{"compound": "Mg2Cd4S3Se3", "space_group": "P2/m", "method": "HSE03", "calculated widest gap near the Fermi level [eV]": 0.671, "calculated gap between filled and empty levels [eV]": 0.671}
{"compound": "orthorhombic Ga2Al2PSb2As", "space_group": "Pmm2, no. 25", "method": "HSE06", "volume [Å³ per atom]": 25.2}
{"compound": "tetragonal Ti6C2O(001) surface", "space_group": "P4_2/mnm, no. 136", "system": "film 9.2 angstroms in thickness", "method": "r2SCAN", "surface energy [J/m²]": 3.27}
{"compound": "orthorhombic CsNa2Bi", "space_group": "Pmmn, no. 59", "system": "Ge incorporated on the Bi sublattice, 12.5% Ge substitution", "method": "HSE06", "calculated gap between filled and empty levels [eV]": 0.000}
{"compound": "triclinic Sr3Zn3Al", "space_group": "P-1, no. 2", "system": "neutral Zn vacancy (next to 2 Zn), 28-atom cell, chemical potentials of the pure elements", "method": "r2SCAN", "formation energy [eV]": 0.71}
{"compound": "trigonal CoGa2Al6", "space_group": "P31m, no. 157", "system": "neutral Al on the Ga site, 54-atom simulation cell", "method": "rev-vdW-DF2", "density of states within about 0.4 eV of the Fermi level [states/eV per atom]": 0.282}
{"compound": "monoclinic Au2SbF8", "space_group": "C2/m, no. 12", "system": "sheet, 2 monolayers", "method": "SCAN+rVV10", "work function [eV]": 8.09}
{"compound": "orthorhombic BaCo2Ga5(010) surface", "space_group": "Immm, no. 71", "system": "film 13.7 angstroms in thickness", "method": "N12", "density of states within about 0.2 eV of the Fermi level [states/eV per atom]": 0.551}
{"compound": "monoclinic Cd2Zn3HgS3Se3", "space_group": "Cm, no. 8", "method": "r2SCAN", "mean electron effective mass [electron masses]": 0.12}
{"compound": "tetragonal KAuC2(110) surface", "space_group": "P4/mmm, no. 123", "system": "film 12.0 angstroms in thickness", "method": "PBEsol", "ionization potential [eV]": 4.94}
{"compound": "triclinic Na2SVO4F3", "space_group": "P-1, no. 2", "system": "neutral vanadium vacancy (site 1 of 2), 44-atom cell, chemical potentials of the pure elements", "method": "r2SCAN+rVV10", "remark": "doubtful: it includes the strain energy of another functional's geometry", "formation energy [eV]": 7.67}
{"compound": "trigonal SnAgAuInBi", "space_group": "P3m1, no. 156", "method": "vdW-DF3-opt2", "remark": "doubtful: it includes the strain energy of another functional's geometry", "energy of mixing from SnAu2InBi and SnAg2InBi in the P3m1 structure [meV/atom]": 79.73}
{"compound": "monoclinic MgZnSSe", "space_group": "Pm, no. 6", "method": "HSE06", "calculated widest gap near the Fermi level [eV]": 3.055, "calculated gap between filled and empty levels [eV]": 3.055}
{"compound": "rhombohedral Sc8Si4Te3Se", "space_group": "R-3m, no. 166", "method": "r2SCAN", "energy of mixing from Sc2SiTe and Sc2SiSe in the R-3m structure [meV/atom]": 12.46}
{"compound": "tetragonal Ge3Si2C", "space_group": "I-4m2, no. 119", "system": "neutral Ge vacancy (next to 4 Si), 54-atom simulation cell", "method": "rMS-RPBEl", "density of states within about 0.4 eV of the Fermi level [states/eV per atom]": 0.101}
{"compound": "rhombohedral Ir2PdNi(11-20) surface", "space_group": "R-3m, no. 166", "system": "film 6.7 angstroms in thickness", "method": "r2SCAN", "surface energy [J/m²]": 2.58}
{"compound": "hexagonal HfZr2", "space_group": "P-62m, no. 189", "system": "Ta incorporated on the Zr sublattice (next to 6 Hf and 6 Zr), 3.12% Ta substitution", "method": "HSE06", "density of states within about 0.4 eV of the Fermi level [states/eV per atom]": 0.694}
{"compound": "orthorhombic HgP2(100) surface", "space_group": "Pna2_1, no. 33", "system": "film 9.8 angstroms in thickness", "method": "HISS", "calculated band gap [eV]": 2.06}
{"compound": "rhombohedral Li4SrAs2", "space_group": "R-3m, no. 166", "system": "Bi incorporated on the As sublattice, 1 of 14 replaced", "method": "r2SCAN", "lattice constant a [Å]": 4.431, "lattice constant c [Å]": 24.18, "mean distance from the doped site to its 7 nearest neighbours [Å]": 2.809, "change in volume per atom [%]": 1.953}
{"compound": "tetragonal Y2MnAsO8(100) surface", "space_group": "I-4m2, no. 119", "system": "film 7.1 angstroms in thickness", "method": "HSE06", "largest spin moment on one atom [μB]": 1.601}
{"compound": "monoclinic KNaZnSe2(001) surface", "space_group": "C2/c, no. 15", "system": "film 10.8 angstroms in thickness", "method": "HSE06", "surface energy [J/m²]": 0.25}
{"compound": "trigonal MnS2O6F2", "space_group": "P-3, no. 147", "system": "neutral F vacancy, 33-atom cell, chemical potentials of the pure elements", "method": "LDA", "remark": "doubtful: it includes the strain energy of another functional's geometry", "formation energy [eV]": 3.26}
{"compound": "ZrTiSn2Se8", "space_group": "P3m1", "system": "neutral Se vacancy (site 8 of 8), 48-atom cell, from the pure elements", "method": "rVV10", "formation energy [eV]": 3.22}
{"compound": "cubic PtAg3", "space_group": "Pm-3m, no. 221", "system": "Li incorporated on the Ag sublattice, 1 of 24 replaced", "method": "HSE06", "substitution energy [eV]": -0.85}
{"compound": "MgAg14Al", "space_group": "Amm2", "method": "AM05", "remark": "doubtful", "density of states within about 0.4 eV of the Fermi level [states/eV per atom]": 0.303}
{"compound": "monoclinic Fe2CoGaC", "space_group": "P2/m, no. 10", "system": "B incorporated on the C sublattice, 1 of 6 replaced", "method": "PBEsol", "substitution energy [eV]": 0.23}
{"compound": "trigonal Ta4Nb5", "space_group": "P-3m1, no. 164", "system": "Mn incorporated on the Ta sublattice (next to 8 Nb), 1 of 16 replaced", "method": "r2SCAN", "lattice constant a [Å]": 4.662, "lattice constant c [Å]": 8.526, "mean distance from the doped site to its 8 nearest neighbours [Å]": 2.754, "change in volume per atom [%]": -1.040}
{"compound": "trigonal InSiS3", "space_group": "P-31m, no. 162", "method": "r2SCAN+D3(BJ)", "mean electron effective mass [electron masses]": 0.23}
{"compound": "orthorhombic MgVO3", "space_group": "Cmcm, no. 63", "method": "r2SCAN+rVV10", "net magnetic moment [μB per atom]": 0.20}
{"compound": "LaZn2GaGe", "space_group": "Imm2", "system": "(010) surface, 6.4 Å film", "method": "LDA", "remark": "doubtful", "density of states within about 0.2 eV of the Fermi level [states/eV per atom]": 0.575}
{"compound": "monoclinic NaTl3Cu4Te2O12", "space_group": "C2/m, no. 12", "system": "Ag incorporated on the Cu sublattice, 1 of 8 replaced", "method": "r2SCAN", "remark": "not the ground state", "lattice constant a [Å]": 13.01, "lattice constant b [Å]": 9.454, "lattice constant c [Å]": 5.279, "mean distance from the doped site to its 4 nearest neighbours [Å]": 2.156, "change in volume per atom [%]": 1.698}
{"compound": "AgAlSe2O8", "space_group": "C2/m", "system": "Ge substituting for Al, 1 in 4", "method": "HSE06", "remark": "doubtful: it includes the strain energy of another functional's geometry", "substitution energy [eV]": 6.22}